## silicon-I, indium–indium defect pair (InSi–InSi), charge -1, spin 1/2, about D3d symmetry, nucleus: Si with 4 Si at 2.34 to 2.36 Å, 5.83 Å from the atom with the most spin, mean of 6 alike
PBEsol on HSE06 geometries results
remark: the isotropic part lacks core polarization
²⁹Si isotropic hyperfine coupling constant: -17.3 MHz
axial spin-dipolar term b of the ²⁹Si A-tensor (A∥ = a_iso + 2b): -1.67 MHz